Calculated properties

With PET-MAD-S 1.6 (machine-learned potential), we obtain for InAl3AsSb3 (space group Pmm2) a volume of 29.0 Å³/atom.
With DFT (PBEsol), we obtain for SnVF5 (space group Immm) (spins alternating (110) planes) a volume of 16.1 Å³/atom.